{"formula": "Rh3NiGa2", "sg": "P-3m1", "xc": "BEEF-vdW", "calculated bandgap energy [eV]": 0.00}
{"formula": "CdFeC2O6", "sg": "No. 148", "case": "antiferromagnetic order between adjacent (0001) planes", "xc": "DFT (PBEsol)", "cell volume per atom [Å³/atom]": 10.4}
{"formula": "KAg2PSe4", "sg": "I222", "xc": "r2SCAN meta-GGA", "enthalpy of formation [eV per atom]": -0.48}
{"formula": "Pt6GaGe", "sg": "No. 121", "case": "under biaxial strain of +1.6% in the (001) plane", "xc": "r2SCAN meta-GGA", "length of lattice vector a [Å]": 5.603, "unit cell dimension c [Å]": 7.788, "volumetric mass density [g/cm3]": 17.83, "nearest-neighbor distance averaged over all atoms [Å]": 2.568, "smallest first-neighbour distance of germanium [Å]": 2.488, "maximum distance from Ge to its first-shell neighbors [Å]": 3.089}